Computed values

Mg3SSeTe (space group P3m1) was studied in HSE06@PBE, where its calculated maximum gap around the Fermi energy equals 2.176 eV and its calculated energy of the lowest unoccupied state relative to the highest occupied state equals 2.176 eV.